Crystal	Space group	Case	Functional	Remark	Unpaired electron number in the q = 0 state	Unpaired electron number in the q = -1 state
Na3Ag3W2O6F6	R-3	Nb on W's site	r2SCAN with HSE06 band edges	further charges may be stable	1	0.00